First-principles data

Q: What does r²SCAN give for Br2 La2 Nb2 O7 (#84)?
A: The ρ_calc is 5.62 g/cm^3, the energy above the convex hull of competing phases is 53 meV per atom and the cohesive energy is 6.38 eV/atom.